Within r²SCAN, an O atom (bonded to 2 In and 1 Ga; 3.23 Å from the defect) at interstitial H (charge -1; as H on metal; nearest metals In at 1.8 Å, In at 1.9 Å, Ga at 2.8 Å, In at 3.1 Å and In at 3.4 Å) in a-InGaO (In:Ga = 3:1) (remark: not checked against measurements; a learned potential made the glass; usually not the lowest form at this charge; without the cell's charged background, about 0.2 eV higher per unit of positive charge; with the core hole its sign may differ) is found to have an initial-state O 1s binding-energy shift (relative to its element's mean in the defect-free film) of 0.11 eV and an initial-state O 1s binding-energy shift (relative to the same atom without the defect) of -0.16 eV.